compound	symmetry	case	theory	remark	result
PtTa(110) surface	P4/nmm, #129	14.2 Å thick layer	WC	doubtful	density of states within about 0.2 eV of the Fermi level 0.648 states/eV per atom
Ta3CSe3	R-3	sheet, 1 layer	HSE06+D3(BJ)	doubtful: it includes the strain energy of another functional's geometry	formation energy -0.7 eV/atom